First-principles data

Calculations on Pb4La2O7 in P-1 with r²SCAN+rVV10 yield an enthalpy of formation of -2.2 eV/atom.
With DFT (r2SCAN), we obtain for ThNi2H2 in P6/mmm a bulk elastic modulus of 141 GPa.
With DFT (r2SCAN), we obtain for Fe2Ni6Cu in C2/m a density of states at the Fermi level of 0.69 per eV per atom.
Calculations on C14H8N2O4 in Pc with r²SCAN+rVV10 yield an average Bader volume per C atom of 9.3 Å³, an average Bader volume per H atom of 5.5 Å³, an average Bader volume per O atom of 17.8 Å³ and an average Bader volume per N atom of 12.7 Å³.
With DFT (r2SCAN), we obtain for La2YScS4 in P2/m a hyperbolic bandwidth of 0.00 eV and an average interband ε₂ between 800 and 2500 nm of 9.7.
In experiments on Y2Si2O7 (phase not stated), the refractive index is 1.744 (at 589 nm, greatest principal value). With r²SCAN shifted to the HSE06 gap, we obtain for β-Y2Si2O7 in C2/m a principal index of refraction at λ = 589 nm with vibration direction 4° from c of 1.69, a refractive index for 589 nm light polarised parallel to the b-axis of 1.73 and a refractive index at 589 nm for light polarized almost perpendicular to the bc plane of 1.74.
With DFT (r2SCAN), we obtain for CuScSnTe2Se in Cmcm a zz component of the Se electric-field-gradient tensor in its principal axis system of -10.8 ×10²¹ V/m² and a (V_xx − V_yy)/V_zz at the Se site of 0.41.
With DFT (r2SCAN), we obtain for SrMg4Sn3 in P4/mmm an electronic density of states N(E_F) with SO coupling of 0.12 per eV per atom.
Calculations on K2Cu2ThTe4 in C2/m with r²SCAN+rVV10 shifted to the HSE06 gap yield a computed onset–gap separation (E_onset − E_gap) of 0.67 eV, a direct absorption onset at α = 10 μm⁻¹ of 2.53 eV, an α at 589 nm (direct transitions only) of 2.7 per μm and a maximum theoretical PV efficiency for a 0.5-micrometer-thick absorber (direct absorption only) of 15.8 %.
Calculations on Ta3Al2 in P4132 with DFT (r2SCAN) yield a plasma frequency of 1.71 eV, a Fermi velocity v_F (rms) of 1.74 ×10⁵ m/s and an electrical resistivity times electron MFP of 32.5 ×10⁻¹⁶ Ω m².
Calculations on InTaVO6 in C2/c with r²SCAN+U yield a Ta quadrupolar coupling constant C_Q (absolute value) of 1201 MHz, a maximum tantalum nuclear quadrupole resonance (NQR) frequency of 240 MHz, a zz component of the V electric-field-gradient tensor in its principal axis system of 5.56 ×10²¹ V/m², a (V_xx − V_yy)/V_zz at the V site of 0.21, a V quadrupolar coupling constant C_Q (absolute value) of 6.99 MHz and a maximum vanadium nuclear quadrupole resonance (NQR) frequency of 1.49 MHz.
Calculations on RbCuH2 in Fddd with hybrid DFT (HSE06) yield a computed smallest valence-to-conduction band separation at the same k-point of 2.51 eV and a computed fundamental gap including spin–orbit effects of 2.49 eV.
With r²SCAN+U+rVV10, we obtain for Cs2KCrCl6 in Fm-3m a ⟨q_Bader⟩(Cs) of 0.88 e, a ⟨q_Bader⟩(K) of 0.84 e, a ⟨q_Bader⟩(Cr) of 1.68 e and a ⟨q_Bader⟩(Cl) of -0.72 e.
Calculations on ZrCrAl4 in Pmma with DFT (r2SCAN) yield a V/N of 17 Å^3/atom.
Calculations on Ca2Fe2As2N in C2/m with DFT (r2SCAN) yield a stiffness coefficient c11 of 146 GPa, a stiffness coefficient c12 of 34.4 GPa, a stiffness coefficient c13 of 40.0 GPa, a stiffness coefficient c22 of 133 GPa, a stiffness coefficient c23 of 50.2 GPa and a stiffness coefficient c33 of 103 GPa.
With r²SCAN shifted to the HSE06 gap, we obtain for BiIn2IrO8 in Cmmm a long-wavelength limit of the optical refractive index n_∞ of 2.53, a high-frequency dielectric constant of 6.42, a refractive index n (λ = 589 nm) of 2.98, a birefringence Δn at long wavelengths of 0.578, an optical anisotropy Δn (589 nm) of 0.900 and a direct absorption onset at α = 1 μm⁻¹ of 2.30 eV.
With r²SCAN+rVV10, we obtain for La4CTe2S in P2/m an electronic density of states N(E_F) with SO coupling of 0.37 per eV per atom.
With DFT (r2SCAN), we obtain for Sr4AlRuO8 in Cmmm a Ru quadrupolar coupling constant C_Q (absolute value) of 19.3 MHz and a maximum ruthenium nuclear quadrupole resonance (NQR) frequency of 5.77 MHz.
With DFT (r2SCAN), we obtain for Sr2YPd4Ge3 in P-4m2 a rigidity modulus of 29.4 GPa, an elastic modulus of 79.1 GPa, a Poisson ratio (ν) of 0.35, a mass density of 7.13 g cm⁻³, a bulk modulus −V(∂P/∂V) of 85.1 GPa and a universal anisotropy index A^U of 0.28.
With DFT (r2SCAN), we obtain for BaSrTcO4 in I4mm a V/N of 15 Å^3/atom.
With r²SCAN+rVV10, we obtain for C9H10ClNO2 in P-1 a bulk elastic modulus of 15 GPa.
With DFT (r2SCAN), we obtain for Cd5(AsO4)3Cl in P63/m an effective mass of conduction electrons within the a–b plane of 0.29 m₀ and a c-axis electron effective mass of 0.30 m₀.
Calculations on CoCuSb in P4/nmm with DFT (r2SCAN) yield a zz component of the Co electric-field-gradient tensor in its principal axis system of 4.60 ×10²¹ V/m², a (V_xx − V_yy)/V_zz at the Co site of 0.00, a Co quadrupolar coupling constant C_Q (absolute value) of 46.7 MHz, a maximum cobalt nuclear quadrupole resonance (NQR) frequency of 10.0 MHz, a zz component of the Cu electric-field-gradient tensor in its principal axis system of -1.89 ×10²¹ V/m² and a (V_xx − V_yy)/V_zz at the Cu site of 0.00.
Calculations on La2MnScSe6 in P21/c with r²SCAN+rVV10 yield a logarithmic volume derivative of the magnetic moment of 0.37 and a bulk modulus −V(∂P/∂V) of 64.1 GPa.